DFT results

- amorphous InGaZnO₄ cooled from the melt at 270 K/ps, Zn atom (bonded to 3 O and 2 H; to 4 O without the defect; 1.83 Å from the defect) at an O vacancy holding two H (charge 0; as two H on metals; the missing O was bonded to 2 Ga and 1 Zn; nearest metals Zn at 1.8 Å, Ga at 2.0 Å, Ga at 2.2 Å, In at 3.6 Å and Zn at 3.7 Å): r2SCAN (remark: such values missed their lab check; a learned potential made the glass; includes a lasting rearrangement of the glass) quadrupole coupling C_Q of ⁶⁷Zn -27.5 MHz, field-gradient asymmetry η 0.33